First-principles data

According to PBEsol, the neutral $\mathrm{V_{P}}$ defect in SrMn$_{2}$P$_{2}$ (P$\bar{3}$m1) (periodic cell with 30 atoms) has a density of states N(E) averaged over approximately E$_{F}$ ± 0.4 eV of 0.770 states/eV per atom, a spin polarisation near the Fermi level of -3.25 %, a net spin magnetization integrated over the cell of 24.04 μB and a maximum local spin moment of 2.484 μB.

At the HSE06@PBE level, SnSi$_{3}$O$_{8}$ (C2/m) shows a calculated bandgap energy of 5.37 eV.

At the PW91 level, the neutral $\mathrm{V_{Si}}$ defect (site 2 of 2) in GeSi$_{3}$O$_{8}$ (P2/m) (periodic cell with 48 atoms) (remark: doubtful: the moment doesn't fit the electron count, so bands are partly filled on this k-mesh) shows a net spin magnetization integrated over the cell of 3.052 μB and a maximum local spin moment of 0.354 μB.

According to PBE+D3(BJ), the (100) facet of rubidium trisulfide (Cmc2$_{1}$) (7.4 Å slab) has an ionization potential of 4.48 eV.

At the PBE level, magnesium silicon nitride (P3m1) shows a volume of 11.1 A^3/atom.

At the r2SCAN level, a (100)-cut slab of InGaAs$_{2}$ (~12 Å thick ({11-20} of the parent hexagonal lattice)) shows an ionization potential of 5.23 eV.

According to revPBE, LaNi$_{2}$SiGe (Fmm2) (remark: doubtful) has a density of states N(E) averaged over approximately E$_{F}$ ± 0.4 eV of 0.730 states/eV per atom.

At the PBEsol level, a Sb dopant on a S site in Cd4SSeTe2 (Pm, monoclinic) (1 in 4) shows a cell length a of 7.255 Å, a unit-cell parameter b of 4.414 Å, a cell length c of 7.649 Å, an average distance from the dopant site to its 4 nearest neighbors of 2.739 Å and a lattice volume change on a per-atom basis of 1.667 %.

At the r2SCAN level, the (11$\bar{2}$0) facet of Hf$_{2}$Zr$_{2}$N$_{3}$ (R3m) (8.1 Å slab) shows a density of states N(E) averaged over approximately E$_{F}$ ± 0.2 eV of 0.523 states/eV per atom.

According to LDA, Al$_{7}$P$_{3}$As$_{4}$ (C2) has a calculated largest spacing between adjacent energy levels near the Fermi level of 1.398 eV and a calculated E$_{gap}$ (HOMO-LUMO) of 1.398 eV.

At the optB88-vdW level, the (110) facet of half-Heusler LuNiSb (10.9 Å slab) shows a calculated bandgap energy of 0.00 eV.

According to HSE03, a sheet of In2Ga4SeS5 has an electron affinity of 4.06 eV.